DFT results

Task: estimate the r2SCAN meta-GGA result for ScCuGe in P-62m, no. 189.
Answer: mean atomic volume 16.1 Å3/atom

Q: What does r2SCAN meta-GGA give for PuNi3-type GdFe<sub>3</sub>?
A: The maximum local magnetic moment is 7.58 μ_B, the magnetization is 0.11 T, the modulus of the electron spin polarization P(E<sub>F</sub>) is 54 % and the ferromagnetic stabilization energy relative to the lowest competing magnetic order is -150 meV per magnetic atom.
In the lab, it shows a saturation moment per atom of 0.4 μB (PuNi3 type).